RbSnH2 (C2) by r2SCAN -> average distance from the Sn site to its 2 nearest neighbors 1.799 Å
Rb2SnCl2I4 (C2/m) by r2SCAN -> average distance from the Sn site to its 2 nearest neighbors 2.485 Å